Computed values

We ran DFT (r2SCAN) on an O atom (bonded to 2 In and 1 Zn; 3.95 Å from the defect) at interstitial H (charge -1; as a hydroxyl; nearest metals Ga at 2.4 Å, Zn at 2.7 Å, In at 2.7 Å, In at 2.9 Å and Ga at 2.9 Å) in reduced-density amorphous InGaZnO₄ (ρ = 4.75 g cm⁻³) (remark: not checked against measurements; a learned potential made the glass; it may ionize in a larger cell; metals trap two of the electrons, and in HSE06 such forms are almost never as stable as charge +1; without the cell's charged background, about 0.2 eV higher per unit of positive charge; with the core hole its sign may differ) and found that its ΔEB(O 1s, initial state) with respect to the pristine-film O average is -0.94 eV and its initial-state O 1s core-level shift (CLS) from the same atom's binding energy in the pristine structure is 0.03 eV.